First-principles data

A vacancy on the O sublattice complexed with H at an interstitial site in zircon (ZrSiO4) (charge 0, spin 1/2, about Cs symmetry, nucleus: O with 1 Si at 1.62 Å and 2 Zr at 2.12 to 2.25 Å, 4.42 Å from the atom with the most spin, mean of 2 alike) was studied in HSE06 (remark: this charge is never the stable one; the sign means little, as η is near 1), where its ¹⁷O NQCC equals 2.50 MHz and its EFG asymmetry parameter η equals 0.93.
An O atom (bonded to 1 In and 3 Zn at 1.93 to 2.18 Å) in amorphous In-Ga-Zn-O (In:Ga:Zn = 1:1:4) (defect-free, melt-quenched sample 5) was studied in HSE06 on r2SCAN geometries (remark: such values missed their lab check; a learned potential made the glass), where its nuclear quadrupole coupling constant C_Q of ¹⁷O equals -4.17 MHz.
SiH(NMe2)3 adsorbed on GaN(0001), with OH on three in four of the top Ga atoms and H2O on the rest (coverage 0.95 × 10¹⁴ cm⁻², molecular state) was studied in r2SCAN+rVV10 (remark: the slab has an unscreened polarization field; the surface is metastable, as it has a lower form), where its smallest H-acceptor separation among surface-donated O-H···N hydrogen bonds equals 2.31 Å and its largest change in C–H bond distance upon adsorption equals -0.011 Å.
nickel interstitial in amorphous LaAlO3 (charge state 0, averaged over cells) was studied in PBEsol on r2SCAN geometries (remark: not checked against measurements; a learned potential made the glass), where its Em for migration 10 Å away from the lowest-energy site equals 1.71 eV.
A Nb substitutional on Hf complexed with H at an interstitial site in monoclinic hafnium(IV) oxide (P2_1/c) (charge -1, spin 1/2, about C1 symmetry, nucleus: Hf with 7 O at 2.07 to 2.26 Å, 3.5 Å from the atom with the most spin) was studied in r2SCAN on HSE06 geometries (remark: hardly checked against measurements for such a metal; the isotropic part lacks core polarization), where its A_iso(¹⁷⁷Hf) equals 7.36 MHz and its ¹⁷⁷Hf anisotropic hyperfine parameter b (A∥ = a + 2b) equals -0.20 MHz.
Si at an interstitial site in ordered Ga0.5Al0.5Sb (P-4m2) (alloy with ordered site occupancies) was studied in HSE06 (remark: a lower state may be missing; a charge may not be stable; this method missed its lab check), where its minimum stable charge state equals -1 e.
the gas-phase dissociative ionization e⁻ + Co(vtms)(CO)(NO) → Co(vtms)(CO) + NO⁺ + 2 e⁻ (vtms: vinyltrimethylsilane) was studied in ωB97M-V//ωB97X-D3(BJ) (remark: not checked against measurements; spin-contaminated), where its thermodynamic threshold (T = 0 K) equals 11.07 eV.
the reaction CH3* → CH2* + H* on Si-terminated TaSi2(10-12) precovered with 7.9 CH3 per nm² (cell cross-section 1.53 nm^2) was studied in harmonic transition-state theory on r2SCAN+rVV10//rev-vdW-DF2 (remark: the same calculation in rev-vdW-DF2 missed its lab check on clean surfaces' barriers; the surface itself rearranges; the layer rearranges into a higher form than its reference, and a lower one may exist; the layer has a lower arrangement that the search missed), where its base-10 logarithm of the forward reaction rate constant in s⁻¹ at 200 °C equals 6.8, its base-10 logarithm of the forward reaction rate constant in s⁻¹ at 300 °C equals 7.7 and its base-10 logarithm of the forward reaction rate constant in s⁻¹ at 400 °C equals 8.4.
Within RPBE on r2SCAN geometries, K diffusion via vacancies in zirconium(III) nitride (ZrN) (Fm-3m) (substitutional on the Zr site, paired with V_Zr) (remark: not checked against measurements) is found to have a vacancy–solute binding energy, positive for attraction of 0.04 eV.
Within r2SCAN+rVV10, Zr adatom on free-standing 1H-MoS2 monolayer with a θ = 21.8° 5-7 tilt GB featuring Mo-Mo bonds (remark: this method missed its lab check) is found to have a depth of the deepest binding site below the free-atom energy (positive if bound) of 6.72 eV, an energy at the penetration transition state, referenced to the free atom of -4.66 eV, an energy at the most stable site relative to bulk Zr of -0.76 eV, a saddle-point energy for Zr permeation through the sheet, relative to bulk Zr of 1.30 eV, a ΔE_min (ref. adatom on pristine sheet) of -3.76 eV and a transition-state energy for passing through the sheet, relative to an adatom on the pristine sheet of -1.70 eV.
The etch step (*N)2SiF2 + HF(g) → (*N)SiF3 + *NH (HF breaking the Si-N back bond; once the site has reacted with 1 HF) on (10-10) face of beta-Si3N4 carrying 4.5 NH2 and 4.5 NH groups per square nanometer (supercell cross-section 1.32 nm²) was studied in r2SCAN+rVV10 (remark: charges from the smooth valence density), where its partial charge (Bader) on the reacting nitrogen at the transition state equals -2.15 e, its partial charge (Bader) on the reacting silicon at the transition state equals 3.16 e, its partial charge (Bader) on the reacting fluorine at the transition state equals -0.79 e and its partial charge (Bader) on the reacting hydrogen at the transition state equals 0.57 e.
Within harmonic transition-state theory on r2SCAN+rVV10//rev-vdW-DF2, the reaction CoCp(CO)2* → Co(CO)2* + (Cp)* on Si-terminated CoSi2(111) precovered with 6.1 Co per nm² (1.49 nm² cell) (remark: the same calculation in rev-vdW-DF2 missed its lab check on clean surfaces' barriers; may include the slab's own magnetism; may be too fast, as any rise to the separated fragments isn't counted; DFT didn't follow the whole path) is found to have a log10 of the reactive sticking coefficient at 300 °C of 0.0.
A C atom (bonded to H, 2 C and In; one of 3 alike) of intact adsorbed InCp on pristine copper (111) substrate (surface coverage 1.14 nm⁻²) was studied in r2SCAN on r2SCAN+rVV10 geometries, where its Bader charge on C in the ground state equals -0.21 e and its spread of the C 1s initial-state shifts across like atoms (highest minus lowest) equals 0.18 eV.
A gain peak (mostly the O-H stretch of OH bonded to Si) in the infrared difference spectrum (after less before, reacting groups only, field normal to the surface, 20 cm-1 line width) of the step O-H* + O-HfBr3* → (O)2HfBr2* + HBr (earlier: HfBr4 binds at O-H and loses Br as HBr) on amorphous SiO2 surface carrying 4.1 × 10¹⁴ OH/cm² (supercell cross-section 1.5 nm²) was studied in r2SCAN+rVV10 (remark: such values missed their lab check in r2SCAN+rVV10; one small patch, and a learned potential made the glass; the product may have lower forms), where its harmonic normal-mode frequency equals 3830 cm⁻¹.
AlH3Br* + ZrBr3* → ZrHBr3* + AlH2Br* on the Al-terminated D023 ZrAl3(110) surface was studied in RPBE//rev-vdW-DF2, where its ΔE‡ from the separately adsorbed reactants equals 0.17 eV.
Within RPBE//rev-vdW-DF2, the reaction Rh(C2H4)2(Cp)* → Rh(C2H4)2* + (Cp)* on Rh(100) (remark: this method puts whole depositions too far uphill; an adsorbate's ring lies on the surface, and has nearly left its metal) is found to have a reaction energy with each species adsorbed separately of -1.47 eV.
Within PBEsol on HSE06 geometries, a Na substitutional on Al in α-aluminum(III) oxide (charge -1, spin 1/2, about C1 symmetry, nucleus: Al with 6 O at 1.84 to 2.01 Å, 1.87 Å from the atom with the most spin) (remark: the isotropic part lacks core polarization) is found to have a ²⁷Al Fermi contact coupling A_iso of -13.5 MHz and a b(²⁷Al) = (A∥ − A_iso)/2 of 0.77 MHz.
Within PBEsol ΔSCF on r2SCAN+rVV10 geometries, a Cl atom (bonded to 3 Ta of the surface) of the adsorbed product of the step TaCl5 → TaCl4* + Cl* on pristine tantalum (110) substrate (surface coverage 0.81 nm⁻²) (remark: not checked against measurements; the product may have lower forms) is found to have a ΔEB(Cl 2p3/2) + Φ(adsorbate-free surface), relative to the average over 5 Cl bonded to Ta in gaseous TaCl5 of -1.25 eV.
Interstitial O in VSi2 (P6222) (under 1 bar of O2, if no compound forms) was studied in r2SCAN+rVV10 on rescaled r2SCAN geometries (remark: not checked against measurements), where its common logarithm of the equilibrium O-to-host atom ratio in solid solution at 100 °C equals -6.4, its common logarithm of the equilibrium O-to-host atom ratio in solid solution at 400 °C equals -5.6 and its common logarithm of the equilibrium O-to-host atom ratio in solid solution at 800 °C equals -5.1.
An ordered monolayer of the carboxylic acid C13H10O2 (R-COOH → RCOO* + ½ H2, R = biphenyl-4-yl) on bare Au(111) (4.58 molecules per nm², 2 per cell) was studied in BEEF-vdW on rev-vdW-DF2 geometries (remark: not checked against measurements; without the herringbone reconstruction), where its ΔE_rxn per molecule (vs uncoated surface + gas, negative if favourable) equals 0.02 eV and its substrate work function before coating equals 5.37 eV.
Ce on Al's site in Ga3AlP4 (P-43m) (an ordered alloy) was studied in r2SCAN with HSE06 band edges (remark: less sure for a partly filled d or f shell; not checked against measurements), where its ε(0/+1) − Ev equals 0.56 eV and its Ec − ε(0/+1) equals 1.73 eV.
An H atom (of a hydroxyl; nearest O at 0.989 and 1.67 Å; its O has In at 2.22 Å (which has 6 O), In at 2.24 Å (5 O), In at 2.41 Å (4 O)) at interstitial H (charge -1; as a hydroxyl; nearest metals Ga at 2.4 Å, In at 2.5 Å, In at 2.6 Å, In at 2.6 Å and In at 2.9 Å) in amorphous In-Ga-O with In:Ga = 2:1 was studied in HSE06 on r2SCAN geometries (remark: such values missed their lab check, which had only other elements; a learned potential made the glass; it may ionize in a larger cell; metals trap two of the electrons, and in HSE06 such forms are almost never as stable as charge +1), where its ²H quadrupolar coupling constant (C_Q) equals 0.217 MHz and its EFG asymmetry parameter η equals 0.03.
Within rev-vdW-DF2, an ordered monolayer of the phosphonic acid C18H39O3P (R-PO(OH)2 → RPO3H* + H*, R = octadecyl, H* on a surface anion) on bare (10-10)-oriented AlN surface (2.59 molecules/nm², 2 per cell) (remark: this kind of calculation missed its lab check; such changes were mostly too negative; protons moved, so the layer isn't quite the equation's product) is found to have a ΔWF upon coating (vacuum-level offset, band bending not included) of 1.05 eV.
Within HSE06-D3(BJ)//r2SCAN+rVV10, the reaction SiH2(g) → SiH2* (addition to dangling bonds; the Si atom bridges the two sites) at two bonded surface atoms (bare C and bare C) on otherwise hydrogen-terminated diamond(110) (periodic surface cell, 1.07 nm²) (remark: not checked against measurements; a structure isn't fully relaxed) is found to have a reaction energy ΔE, separated reactants → product of -3.46 eV.
Within RPBE, an O vacancy in the near-interface region of SiO2 on polar-face 4H-SiC (5.6 Å into the amorphous SiO2 from interface 2, the C face, (000-1), of 4H-SiC against SiO2, total charge 0, reaction: Si-Si + H2 → Si-H + H-Si) (remark: one path at one site in one model; not checked against measurements) is found to have a forward activation energy of 2.64 eV, a reverse reaction barrier of 2.65 eV and a ΔE_rxn of -0.01 eV.
the conversion of surface-bound N2O to surface-bound NO and one N adatom on Ru(0001) with acac preadsorbed at an areal density of 2.5 nm⁻² (1.59 nm² cell, acac: acetylacetonate) was studied in rev-vdW-DF2 (remark: this method missed its lab check on clean surfaces' barriers; the clean surface's value is doubtful; the clean surface's cell may differ in width), where its change in transition-state energy from the clean surface, with both energies relative to the gas equals -0.02 eV.
Within LAK ΔSCF on r2SCAN geometries, an O atom (of a hydroxyl; neighbours In at 2.26 Å (which has 6 O), Zn at 2.34 Å (5 O), Zn at 2.42 Å (5 O), In at 2.64 Å (6 O); H at 0.968 Å; 0.97 Å from the defect) at interstitial H (charge -1; as a hydroxyl; nearest metals In at 2.5 Å, Zn at 2.6 Å, In at 2.7 Å, In at 2.7 Å and Zn at 2.8 Å) in amorphous In-Ga-Zn-O (In:Ga:Zn = 1:2:1) (remark: a learned potential made the glass; it may ionize in a larger cell; metals trap two of the electrons, and in HSE06 such forms are almost never as stable as charge +1; includes a lasting rearrangement of the glass; without the cell's charged background, about 0.2 eV higher per unit of positive charge) is found to have a core-electron binding energy shift ΔCEBE of O 1s from the O mean in the defect-free film of 0.11 eV.
Within r²SCAN, Os diffusion via vacancies in rhodium aluminide (RhAl) (Pm-3m) (substitutional on the Rh site, paired with V_Rh) is found to have a q_Bader(Os) at the transition state of -2.16 e, a m_Os at the TS of 0 Bohr magnetons, a defect relaxation volume in the saddle-point configuration of 2.4 Å^3 and a closest Os-Al contact in the saddle-point configuration of 2.36 Å.
An O atom (bonded to 2 Si at 1.61 Å with an angle of 149°; 4.4 Å from the defect's centre; 3.8 Å into the amorphous SiO2 from the interface) at a Si dangling bond (backed by two N and one O) with added O (charge -1; 0.1 Å into the amorphous Si3N4 from the interface) in a stack of Si3N4 with an overlayer of SiO2 was studied in r2SCAN ΔSCF on HSE06 geometries (remark: atoms' shifts narrowly missed their lab check; one small model of the interface; a lower structure may be missing), where its change in the same atom's O 1s binding energy on introducing the defect equals -0.42 eV.
Hf(CpH)(NH2)Cl adsorbed on Hf/N-terminated HfN(100) was studied in rev-vdW-DF2, where its net charge of the adsorbed species by Bader analysis equals -0.68 e, its adsorption-induced work function shift Δφ for a surface area of 1.03 nm² per adsorbate equals 0.27 eV and its ω_max of the adsorbate (harmonic) equals 3423 cm⁻¹.
polar orthorhombic (Pca21) ZrO2 with Mg on 6.25% of the cation sites and compensating vacancies on 3.12% of the O sites ((001) thin film, in-plane biaxial strain 0%, one Zr30Mg2O62 quasirandom supercell, homogeneous ferroelectric switching along the Pbcm path in which O²⁻ penetrates the cation planes) was studied in r²SCAN (remark: the same calculation in r2SCAN+rVV10 missed its lab check; the polar phase is strongly distorted; includes an atom's hop to another site; real films switch at far lower fields), where its forward-switching intrinsic Ec, from the steepest gradient of the energy–polarization path equals 21.6 MV/cm and its intrinsic Ec from the steepest slope of the path (backward) equals 12.7 MV/cm.
The 11 non-hydroxyl O atoms (those within 4 Å of the defect) at interstitial H (charge -1; as a hydroxyl; nearest metals In at 2.4 Å, In at 2.6 Å, In at 2.8 Å, In at 2.8 Å and In at 3.5 Å) in amorphous In-Ga-O with In:Ga = 3:1 was studied in r²SCAN (remark: not checked against measurements; a learned potential made the glass; it may ionize in a larger cell; metals trap two of the electrons, and in HSE06 such forms are almost never as stable as charge +1; includes a lasting rearrangement of the glass; without the cell's charged background, about 0.2 eV higher per unit of positive charge), where its mean initial-state O 1s core-level shift (CLS) in binding energy vs. the same atoms without the defect equals -0.11 eV.